Computed values

Crystal & Space group & System & Functional & Remark & Result \\
\hline
gas-phase ion-pair formation e⁻ + La(NEtMe)2(OH) → La(NEtMe)(OH)⁺ + NEtMe⁻ + e⁻ & - & - & r2SCAN-D4//ωB97X-D3(BJ) & not checked against measurements & reaction threshold energy from thermochemistry at 0 K 7.28 eV \\
amorphous In-Zn oxide (In:Zn = 2:1) & - & O atom (bonded to 3 In and 1 Zn; 3.97 Å from the defect) at interstitial H (charge -1; as H on metal; nearest metals Zn at 1.8 Å, In at 1.9 Å, Zn at 2.3 Å, Zn at 2.9 Å and In at 3.5 Å) & r2SCAN & such values missed their lab check; a learned potential made the glass; usually not the lowest form at this charge & C_Q(¹⁷O) 2.38 MHz; asymmetry parameter of the nuclear quadrupole interaction 0.62 \\
Rh(110)/m-Hf0.5Zr0.5O2(001) (P21/c)/Rh(110) capacitor under short-circuit boundary conditions & - & 8 cation planes thick, ordered alloy, clamped to the polar phase's lattice, twofold axis a along the polar phase's long axis, fcc Rh strained to fit the film, abrupt single-domain model & r2SCAN+rVV10 & not checked against measurements & algebraically smaller principal strain of the electrode made commensurate with the film (compression negative) -2.3 %; highest eigenvalue of the in-plane strain tensor of the electrode matched to the film (tension positive) -0.5 % \\
the gas-phase reaction HfCp2Cl2 + cyclo[NHSiH2NHSiH2] → Hf(NHSiH2NHSiH2(cyclo[CHCHCHCHCH]))CpCl2 & - & second reactant: a molecular model of a silazane ring of two Si; surface modeled: silicon nitride & PBE0-D3(BJ)//ωB97X-D3(BJ) & not checked against measurements; another of the model's groups binds in the highest saddle, which may lie too low; a structure keeps a stray imaginary mode; part of the path wasn't followed, so the barrier may be higher & enthalpy barrier at 298 K with respect to the free reactants on the singlet potential energy surface 61.4 kJ mol⁻¹ \\
amorphous Hf2Si2O5N2 & - & reaction Hf-O + NH3 → Hf-NH2 + H-O of one molecule with one Hf-O bond, mean over 3 typical bonds & r2SCAN on r2SCAN+rVV10 geometries & the same calculation in r2SCAN+rVV10 missed its lab check on reaction energies; a learned potential made the glass; the search is unsure in glasses with a metal; at some sites the attacked bond doesn't fully break & ΔE_rxn (vs. free molecule + empty glass, negative = favourable) 1.44 eV \\
baddeleyite (zirconium oxide) & - & Os_Zr, charge +2, spin 1, about C1 symmetry, nucleus: O with 1 Os at 1.98 Å and 2 Zr at 2.13 Å, 1.98 Å from the atom with the most spin & r2SCAN on HSE06 geometries & - & ¹⁷O NQCC -5.38 MHz; Voronoi spin population of the atom 0.058 electrons \\
clean β-Ga2O3(010) surface & - & ligand transfer O* + Htfac → O-H* + tfac* (tfac = trifluoroacetylacetonate), which hands tfac to a top Ga atom (originally bonded to 3 O), A = 1.37 nm² per surface cell & r2SCAN+rVV10 & the surface is metastable, as it has a lower form & d(O–Ga) of the new bond in the product 1.87 Å; d(H–O) of the new bond in the product 0.97 Å \\
a-InGaO (In:Ga = 3:1) & - & In atom (bonded to 7 O at 2.09 to 2.35 Å), no defects, quench #6 & r2SCAN with semicore states & such values missed their lab check, which had only other elements; a learned potential made the glass & ¹¹⁵In quadrupole coupling C_Q (eQV_zz/h) -202 MHz \\
clean Nb(110) & - & reaction WCl5 → WCl4* + Cl* (dissociative adsorption), lateral cell area of 1.23 nm² & r2SCAN+rVV10 & - & R(W-Cl) in the transition-state geometry, bond broken 2.90 Å; lower bound on the imaginary frequency of the transition state 111 cm-1 \\
(101)-oriented α-cristobalite SiO2 with a single-silanol surface concentration of 4.9 × 10¹⁴ cm⁻² & - & C atom (in C12H14O3Y; bonded to 3 H and C; one of 2 alike) of the adsorbed product of the step O-Y(MeCp)2* + O3 → O-Y(MeCp)(MeCpO3)* (earlier: Y(MeCp)3 binds at O-H and loses MeCp as MeCpH), at a coverage of 0.61/nm² & r2SCAN ΔSCF on r2SCAN+rVV10 geometries & its lab check passed, but had no case like this; the product may have lower forms & C 1s core ionization energy (relative to the vacuum level of the surface with no adsorbate, calibrated using one experimental peak) 290.10 eV \\
hydroxylated alpha-Al2O3 (0001) carrying 15.3 × 10¹⁴ bridging OH/cm² & - & band of the bend of CH bonded to two C and Ru (the 4th highest in wavenumber of 5 such; 2 modes per cell) at the reacting site after the step O-H* + Ru(EtCp)2 → O-Ru(EtCp)* + EtCpH, A_cell = 1.4 nm² & rev-vdW-DF2 & not checked against measurements; the product may have lower forms & out-of-plane IR intensity per cell 5.1 km/mol \\
Cl-covered InP(110) at a coverage of 2.7 Cl atoms/nm², starting from the clean surface & - & removal of one surface atom as InCl(g), A = 1.47 nm² per surface cell & RPBE//r2SCAN+rVV10 & not checked against measurements; a rebuilt layer, which a real surface needn't reach; an upper bound & minimum removal energy over the sites sampled, any ligands coming from the surface 1.44 eV \\
H3O⁺ acid-hydrolysis intermediate of Si(OH)3-OSiH3 (SiO2 cluster) on the path to aqueous Si-O bond cleavage & - & 6 further explicit waters, etchant at 1 mol/L, associative path; at this point: adduct & ωB97M-V/SMD//B3LYP-D4 & - & Wiberg bond order between the central Si and the leaving O 0.60; IAO charge on the central Si atom 1.88 e; intrinsic atomic orbital (IAO) charge of the departing oxygen -1.04 e \\
Al4Sb3As & P-43m & Au_i, chemically ordered alloy & HSE06 & a lower state may be missing; this method missed its lab check & maximum stable charge state, q_max 1 e; lowest value of q among the stable charge states -1 e \\
ZrO2 (monoclinic, (010) orientation) between TiN(001) electrode layers & - & N atom (bonded to 5 Ti at 2.03 to 2.20 Å; 2.9 Å from the defect's centre; in the electrode's outer plane) at O on N's site (in the electrode's outer plane) in a stack & LAK ΔSCF on r2SCAN geometries & atoms' shifts narrowly missed their lab check; one small model of the interface; the stack has a lower, rebuilt form; the stack's own moments are left out & Fermi-level-referenced N 1s binding energy (calibrated with one measured line) 396.47 eV; ΔE_B(N 1s) relative to the electrode-interior average without the defect -0.50 eV \\
exchange reaction HfI4(g) + TiCl4(g) → HfClI3(g) + TiCl3I(g) & - & - & CCSD(T)//ωB97X-D3(BJ) & not checked against measurements & enthalpy change from reactants to products at 298 K -5.9 kJ mol⁻¹ \\
amorphous phase of In-Ga-Zn-O with 1:4:1 cation stoichiometry & - & mean spectrum of 8 random O atoms, melt-quench model no. 4, without defects, 1 eV smearing, energy calibration from the experimental ZnO peak position & r2SCAN with a full core hole & such values missed their lab check; a learned potential made the glass & photon energy at which the O K-edge absorption cross section first reaches 0.25 Mb 532.23 eV; E_centroid (O K-edge XAS, 528–548 eV) 538.75 eV; location of the 1st of 2 maxima in the O K-edge absorption cross-section 534.2 eV; photon energy of O K-edge absorption peak 2 of 2 537.9 eV \\
clean C54-TiSi2(001) slab & - & N atom (bonded to H, C and Si) of intact adsorbed SiH2(NHtBu)2, at a coverage of 0.64/nm² & r2SCAN on r2SCAN+rVV10 geometries & the thin slab distorts; the surface is metastable, as it has a lower form; at best metastable, as a reacted form is lower & Bader charge on N in the ground state -1.53 e; QTAIM charge of N in the presence of the core hole, including the hole's charge -1.36 e; number of electrons gained by the adsorbate on core-hole formation from Bader analysis, which overestimates the charge transfer 0.66 \\
reaction Ti(N(CH3)2)2* → Ti(CH3NCH2)(N(CH3)2)* + H* on Si/Ti-terminated Ti5Si3(0001) & - & - & optB88-vdW//rev-vdW-DF2 & this method puts whole depositions too far uphill; the program warned about an electronic state & reaction energy at infinite separation of the adsorbed species -1.67 eV \\
4H-silicon carbide & P63mc & B_C, C(k) site, total magnetization 1 μ_B (q = 0) and 0 μ_B (q = -1) & r2SCAN & the carrier changes its orbital on the way; such barriers missed their lab check, and real ones can be far lower & classical thermal barrier for electron capture from the 1D configuration-coordinate model, starting charge state 0 2.04 eV \\
amorphous La2Hf2O7 & - & reaction Hf-O + NH3 → Hf-NH2 + H-O of one molecule with one Hf-O bond, at one 2.03 Å bond picked for a low transition state, with the attacked Hf bonded to 6 O, and the leaving O to 1 Hf and 3 La at angles of 87°, 95° and 96° to the bond & r2SCAN on r2SCAN+rVV10 geometries & barely checked against measurements; a learned potential made the glass; other bonds change too; probably about 0.2 eV too low, to judge by coupled cluster on molecules; the search is unsure in glasses with a metal; the attacked bond doesn't fully break; a higher saddle may lie on the way & transition-state energy relative to the gas-phase molecule and pristine glass 1.02 eV \\
clean (110) surface of rutile-phase SnO2 following HBr adsorption to a coverage of 4.7 molecules/nm² & - & removal of one surface atom as SnBr4(g), A = 1.29 nm² per surface cell & r2SCAN+rVV10 & not checked against measurements; an upper bound; sensitive to the slab's thickness & minimum removal energy over the sites sampled, any ligands coming from the surface 5.62 eV \\
ZrO2:(Y,Cl) in the polar Pca2₁ phase, 6.25% cation-site Y and 3.12% anion-site Cl & - & zero stress, single Zr30Y2O62Cl2 SQS, homogeneous polarization switching via Pbcm, O ions crossing the cation planes & HSE06 on r2SCAN+rVV10 geometries & not checked against measurements & energy barrier to polarisation reversal, ΔE_b 134.1 meV per formula unit \\
B-doped AlN (P63mc, 2.78% of Al sites substituted, 1.3×10²¹ cm⁻³) & - & periodic dopants in charge state q = 0, undoped lattice parameters from r2SCAN, w/o SOC & TASK on r2SCAN geometries & not checked against measurements & ratio of doped to pristine conduction band velocity where E_F would lie with one electron per dopant, corrected for the array's zone folding 0.90; retained spectral weight (unfolded conduction band, at the level for 1 electron/dopant) 79 %; B-projected weight of the conduction band at the E_F expected for one electron per dopant 6.0 %; replaced-atom character of the undoped conduction band at the energy corresponding to a filling of one electron per dopant 1.8 % \\
Co & P63/mmc & under a constant hydrostatic tension of 2 GPa, in tension along [0001], other stresses relaxed, stress and strain counted from the hydrostatic state & PBEsol & past the first instability in PBEsol & volume strain ε_V in tension at ε = 27.5% 19.4 %; volume strain ε_V in tension at ε = 30% 21.3 %; volume strain ε_V in tension at ε = 32.5% 23.3 % \\
rearranged form of amorphous InGaZnO4 with OH, then modified (added HF: 0.9 per nm²) & - & recoil ejection of GaF from the surface, kick along the outward normal to the group GaF as a whole, which has 4 Ga-O bonds to the surface and whose Ga lies 1.70 Å below the highest atom, 1.16 nm² cell at 0 K, one trajectory after a recoil of 13.96 eV, the departing fragment being the kicked atoms with any ligands that hung on them, less any that have broken away & r2SCAN molecular dynamics & a learned potential made the glass & backward pull on the departing fragment at 10.3 fs 3.50 eV/Å; backward pull on the departing fragment at 19.3 fs 4.26 eV/Å; backward pull on the departing fragment at 31.3 fs 5.02 eV/Å; backward pull on the departing fragment at 43.3 fs 5.16 eV/Å; backward pull on the departing fragment at 58.3 fs 1.48 eV/Å; backward pull on the departing fragment at 76.3 fs 2.75 eV/Å \\
surface reaction SiBrCH3* → SiCH3* + Br* over ZrSi2(021), Si-terminated, axes c < a < b & - & - & RPBE//rev-vdW-DF2 & not checked against measurements & reaction energy at infinite separation of the adsorbed species -0.75 eV \\
bixbyite yttrium(III) oxide & - & Co_Y, charge +2, spin 3, on the Y site with 6 O at a mean 2.28 Å, about C1 symmetry, nucleus: O with 1 Co at 1.85 Å and 3 Y at 2.41 to 2.48 Å, 1.85 Å from the atom with the most spin & HSE06 & a lower, rearranged state exists & principal component of A(¹⁷O) with the smallest absolute value -8.89 MHz; oxygen-17 hyperfine interaction tensor eigenvalue with the middle absolute value -11.5 MHz; ¹⁷O principal hyperfine coupling constant (largest in magnitude) -19.6 MHz; A_iso^core(¹⁷O) 9.09 MHz \\
amorphous phase of In-Ga-Zn-O with 4:1:1 cation stoichiometry & - & O atom (bonded to 3 In; 2.15 Å from the defect) at interstitial H (charge -1; as a hydroxyl; nearest metals In at 2.6 Å, In at 2.7 Å, In at 2.8 Å, Zn at 3.2 Å and In at 3.2 Å) & LAK on r2SCAN geometries & such values missed their lab check; a learned potential made the glass; it may ionize in a larger cell; metals trap two of the electrons, and in HSE06 such forms are almost never as stable as charge +1 & C_Q(¹⁷O) 2.84 MHz \\
bare Al(111) surface & - & ordered monolayer of the thiol C6H5F9S (R-SH → RS* + ½ H2, R = 1H,1H,2H,2H-perfluorohexyl), 2.42 molecules/nm², 1 per cell & rev-vdW-DF2 & not checked against measurements; a thicker slab binds a little more weakly & average reaction energy per adsorbate (uncoated surface and gas as reference, negative = favourable) -1.53 eV; SAM formation energy per area vs the unfunctionalized surface and gas-phase precursor (favorable when negative) -3.7 eV/nm² \\
HfO2/SiO2 on Si0.75Ge0.25(001) strained to Si & - & Si atom (bonded to 1 F at 1.68 Å, 1 O at 1.69 Å, 2 Si at 2.47 to 2.61 Å and 1 Ge at 2.47 Å; bonded to the added F; 0.1 Å into the amorphous SiO2 from the Si0.75Ge0.25/SiO2 interface at the channel's upper face) at an O vacancy with added F (charge -1; 0.6 Å into the amorphous SiO2 from the Si0.75Ge0.25/SiO2 interface at the channel's upper face) in a stack & HSE06 & one small model of the interface; the alloy is an ordered stand-in & silicon partial atomic charge (IAO scheme, ground state) 0.93 e \\
SiH3N(CH3)2 + CH3CH(CH3)OH → SiH3OCH(CH3)2 + HN(CH3)2 (gas-phase protonolysis) & - & - & ωB97M-V//ωB97X-D3(BJ) & - & quantum tunnelling correction factor at 100 °C from the Eckart model for the highest transition state 2.6; quantum tunnelling correction factor at 200 °C from the Eckart model for the highest transition state 1.8; quantum tunnelling correction factor at 300 °C from the Eckart model for the highest transition state 1.5; quantum tunnelling correction factor at 400 °C from the Eckart model for the highest transition state 1.3 \\